With LMBJ, we obtain for Na2ZnSnSe4 (I-42m) (at 2 GPa) a hole mass (harmonic mean over directions) of 0.734 m_e.